Simulation summary

| Formula | Symmetry | Case | Method | Result |
|---|---|---|---|---|
| orthorhombic BaSrGa₄O₈ | Imm2 | Vac_O× (site 1 of 3), pure-element reservoirs, 28-atom supercell | r²SCAN+D3(BJ)-ATM | energy of formation 4.29 eV |
| monoclinic GeSi₁₂C₃ | Cm | Al_C (site 1 of 3), 1/6 substitution | PET-OMAD-S (machine-learned potential) | substitution energy E_sub 0.38 eV |